Zr(cyclo[C(CH2)CHCHCHCH]) adsorbed on Si-terminated ZrSi2(021) (axes c < a < b) by rev-vdW-DF2 => nearest-neighbour Zr_ads–Si_surf distance 2.67 Å, shortest zirconium-zirconium bond from adsorbate to surface 3.12 Å, nearest-neighbour C_ads–Si_surf distance 1.95 Å, max. Zr-C bond length (adsorbate) 2.56 Å, longest C-C bond length in the adsorbate 1.50 Å